{"formula": "CoSi", "sg": "P2_13, No. 198", "case": "interstitial O, under 1 bar of O2, if no compound forms", "xc": "r²SCAN", "remark": "not checked against measurements", "common logarithm of the equilibrium O-to-host atom ratio in solid solution at 100 °C": -21.9, "common logarithm of the equilibrium O-to-host atom ratio in solid solution at 400 °C": -14.3, "common logarithm of the equilibrium O-to-host atom ratio in solid solution at 800 °C": -10.7}